According to PBE, Hf1 Nb1 O4 (space group P$\bar{4}$m2, No. 115) has a mean density of states in a window of roughly ±0.2 eV centred on E$_{F}$ of 0.644 states/eV per atom.

According to PBEsol, CuZnO2 (space group R-3m) (at 12 GPa) has a mean density of states in a window of roughly ±0.2 eV centred on E$_{F}$ of 0.556 states/eV per atom, an average electron speed at the Fermi level of 2.462 10⁵ m/s, a spin polarisation near the Fermi level of -72.00 % and a largest atomic spin magnetic moment of 0.575 μ_B.

At the PBE level, NbSSe (space group R3m) (on the lattice of MoSSe) shows a mean density of states in a window of roughly ±0.2 eV centred on E$_{F}$ of 0.851 states/eV per atom and an average electron speed at the Fermi level of 2.397 10⁵ m/s.

According to r2SCAN, Ge2 Si2 Ti3 W1 (space group Pm, No. 6) ((001) biaxial strain, ε = -1.2%) (remark: doubtful: the average over energy may be far from the value at the Fermi level itself, and can even change the other way) has a mean density of states in a window of roughly ±0.2 eV centred on E$_{F}$ of 0.440 states/eV per atom.

At the PBEsol level, C15 CaAl2 (space group Fd-3m) shows a mean density of states in a window of roughly ±0.2 eV centred on E$_{F}$ of 0.454 states/eV per atom.

At the PBE+D3(BJ) level, Pt1 Te4 Ti1 (space group P2/m, No. 10) (2 GPa) shows a mean density of states in a window of roughly ±0.2 eV centred on E$_{F}$ of 0.581 states/eV per atom, a spin polarisation near the Fermi level of 15.51 % and a largest atomic spin magnetic moment of 0.154 μ_B.

According to PBE, Hf1 N2 Ti1 (space group P4/mmm, No. 123) has a mean density of states in a window of roughly ±0.2 eV centred on E$_{F}$ of 0.424 states/eV per atom, an average electron speed at the Fermi level of 7.130 10⁵ m/s, a Hill-averaged shear modulus G$_{H}$ of 174.0 GPa, an E$_{Hill}$ of 429.6 GPa, an elastic tensor component C$_{11}$ of 491.6 GPa and an elastic tensor component C$_{12}$ of 194.0 GPa.

At the PBE level, Pd1 Pt1 Si2 (space group Pmmm, No. 47) (at the lattice parameters of PtPdNi$_{2}$) shows a mean density of states in a window of roughly ±0.2 eV centred on E$_{F}$ of 0.542 states/eV per atom and an average electron speed at the Fermi level of 4.901 10⁵ m/s.

At the r2SCAN level, C4 Hf3 V3 (space group P3m1, No. 156) shows a mean density of states in a window of roughly ±0.2 eV centred on E$_{F}$ of 0.354 states/eV per atom.

According to SCAN, Al2 Rh1 Ru3 Ti2 (space group P4/mmm, No. 123) ((001) biaxial strain, ε = -2%) has a mean density of states in a window of roughly ±0.2 eV centred on E$_{F}$ of 0.273 states/eV per atom.

At the r2SCAN level, Ag1 Al2 Cd4 Ir1 (space group R3m, No. 160) shows a mean density of states in a window of roughly ±0.2 eV centred on E$_{F}$ of 0.353 states/eV per atom.

According to PBEsol, Nb1 S6 Sb1 Sr1 (space group P312, No. 149) (under uniaxial strain of +3% in the [0001] direction) (remark: doubtful) has a mean density of states in a window of roughly ±0.2 eV centred on E$_{F}$ of 0.104 states/eV per atom.